| Formula | Space group | Case | Theory | Remark | Result |
|---|---|---|---|---|---|
| amorphous In-Zn oxide (In:Zn = 2:1) | - | In atom (bonded to 5 O; 3.17 Å from the defect) at interstitial H (charge -1; as a hydroxyl; nearest metals In at 2.6 Å, In at 2.8 Å, In at 2.8 Å, In at 2.8 Å and In at 3.2 Å) | HSE06 on r²SCAN geometries | such values missed their lab check, which had only other elements; a learned potential made the glass; it may ionize in a larger cell; metals trap two of the electrons, and in HSE06 such forms are almost never as stable as charge +1; includes a lasting rearrangement of the glass | indium-115 quadrupolar coupling C_Q 179 MHz |
| monoclinic hafnium dioxide | P2₁/c, no. 14 | In_{Hf}-Mg_{Hf} associate, charge -1, atom: In with 6 O at 2.09 to 2.32 Å, part of the defect | PBEsol ΔSCF on r²SCAN geometries | such values missed their lab check, which had only other elements | In 3d core-level shift with respect to In_Hf in the -1 charge state 0.27 eV |
| H/Si(111) at 1 ML on top Si sites with 7.8 H atoms per nm² swapped for Cl | - | one impact of a neutral 25 eV Ar atom, incident along the normal, on a line that passes 1.72 Å from Cl 2.1 Å above the top and 1.72 Å from Si at the top, slab at 0 K, at the moment of the greatest force on the projectile | r²SCAN | not checked against measurements; one trajectory, not a mean | P.E. w.r.t. the resting slab and a non-interacting projectile 5.52 eV |
| β-trisilicon tetranitride | - | Ge_{Si}-P_{Si} associate, charge 0, spin 1/2, about C1 symmetry, nucleus: N with 2 Si at 1.66 to 1.69 Å and 1 Ge at 1.88 Å, 1.88 Å from the atom with the most spin | r²SCAN on HSE06 geometries | this charge is never the stable one | ¹⁴N NQCC -1.98 MHz; Voronoi spin population of the atom 0.150 electrons |
| gas-phase dissociative ionization e⁻ + SiMe3(hfac) → SiMe3⁺ + hfac + 2 e⁻ | - | hfac: hexafluoroacetylacetonato | PBE0-D3(BJ)//ωB97X-D3(BJ) | not checked against measurements | thermochemical onset at 0 K 10.65 eV |
| amorphous HfO2 on monolayer WSe2 | - | W atom (bonded to 5 Se at 2.49 to 2.54 Å and 1 W at 3.09 Å; 2.5 Å from the defect's centre; 3.1 Å into the monolayer WSe2 from the other interface) at a Se vacancy (charge -1; spin moment 1 μB; 1.6 Å into the monolayer WSe2 from the interface) in a stack | PBEsol ΔSCF on HSE06+D3(BJ) geometries | atoms' shifts narrowly missed their lab check; one small model of the interface | initial-state part of the W 4f shift (relative to the mean line inside the monolayer WSe2 without the defect) -0.53 eV; final-state (screening) part of the W 4f shift (relative to the mean line inside the monolayer WSe2 without the defect) -0.05 eV |
| loss of one O atom from adsorbed MoO₂I₂ to the Mo(110) surface, leaving MoOI₂* and O*, at a CH₃ precoverage of 7.1 per nm² | - | 1.12 nm² cell | harmonic transition-state theory on r²SCAN+rVV10//rev-vdW-DF2 | the same calculation in rev-vdW-DF2 missed its lab check on clean surfaces' barriers; the saddle has no imaginary mode on a rigid slab; may be too fast, as any rise to the separated fragments isn't counted | lg(k_fwd/s⁻¹) at 200 °C 5.9; lg(k_fwd/s⁻¹) at 300 °C 7.1; lg(k_fwd/s⁻¹) at 400 °C 8.0; log10 γ (reaction probability per gas-phase collision with the surface, no blocking by the layer, 300 °C) 0.0 |
| Al(CH₃)Cl* → Al(CH₃)* + Cl*, Al/Cu-terminated θ-CuAl₂(101) | - | - | rev-vdW-DF2 | this method missed its lab check | activation energy (Ea) relative to the adsorbed reactant state 0.27 eV |
| α-cristobalite SiO₂(101) (Si-H density 4.9 nm⁻²) | - | C atom (in C5H9O2; bonded to H and 2 C) of reacted acetylacetone (enol) (turned into C5H9O2 (with H from the slab, on Si)), coverage 0.61 per nm² | HSE06 ΔSCF on r²SCAN+rVV10 geometries | not checked against measurements; other products may be lower | C 1s core-level shift with respect to the C bound to H and 2 C atoms in gaseous Hacac -0.94 eV |
| β-Ga2O3 | C2/m | As on Ga's site, on the Ga site with 6 O neighbours at a mean 2.00 Å, net spin 1 μB at charge +1 and 0 μB at charge 0, in a metastable form at charge +1 | r²SCAN | one charge is never the lowest (negative U); the host also self-traps holes; such barriers missed their lab check, and real ones can be far lower | classical hole capture barrier at charge 0 from the configuration coordinate diagram 0.14 eV; activation barrier for capture of a hole at charge 0, Marcus model 0.12 eV |
| Al-O bond breaking by HCl(aq) in Al₂O₃ modeled as an Al(OH)F(H₂O)-OAl(OH)₂(H₂O) cluster | - | 3 further explicit waters, etchant at 1 mol/L, its parts already together, a path on which the metal first binds the new group | LC-ωPBE-D3(BJ)/SMD//B3LYP-D4 | this method missed its lab check; the metal has fewer neighbors than in many solids, so may react far more easily than its film; the metal may hold too few waters; ωB97M-V's barriers on metals are below measured ones; forms with a further bridge, which can be much lower, were left out | overall free-energy barrier ΔG‡ (25 °C, largest climb from the reactants or any earlier minimum) 62.5 kJ/mol; log10(k_Eyring/s⁻¹) per bond at 25 °C with 1 mol/L pre-associated etchant 1.8 |
| α-aluminium oxide | - | Hf_{Al}-Mg_{Al} associate, charge 0, atom: O with 2 Al at 1.81 to 1.91 Å, 1 Hf at 1.95 Å and 1 Mg at 2.14 Å, 2.0 Å from the defect | HSE06 ΔSCF on r²SCAN geometries | such values missed their lab check | binding-energy shift of the O 1s photoemission peak from its position in the defect-free material -0.02 eV |
| initial complex of NiHCl with BH₃ on the gas-phase ligand-exchange pathway to NiH₂ + BH₂Cl | - | triplet | ωB97M-V//ωB97X-D3(BJ) | not checked against measurements | ΔH_298 with respect to the isolated reactants -208.5 kJ/mol |
| CuAu-I GaAlAs₂ | - | Ir_{Ga}, an ordered alloy | HSE06 | - | emission bandwidth at 300 K for hole capture by a center of charge -1 0.22 eV |
| reaction HI* → H* + I* on Rh(111) precovered with 1.9 (Cp) per nm² | - | 1.57 nm² cell | RPBE//rev-vdW-DF2 | the saddle is mainly another motion than the bond's breaking; the reactant is unbound in this method, so this means little | activation energy (Ea) relative to the adsorbed reactant state 0.05 eV |
| first transition state in the aqueous cleavage of the Zr-O bond of Zr(OSiH3)2(OH)-OSiH3 (a cluster model of a silicate of Zr) by HCl | - | 3 further explicit waters, etchant at 1 mol/L, its parts already together, a path on which the metal first binds the new group; at this point: Zr-Cl forms | ωB97M-V/SMD//B3LYP-D4 | - | WBI of the Zr–O bond to the leaving group 0.77; intrinsic atomic orbital (IAO) charge on the Zr center 1.71 e; partial charge on the leaving oxygen from intrinsic atomic orbital analysis -0.95 e; Wiberg bond index (WBI) for the incipient Zr–Cl bond 0.18 |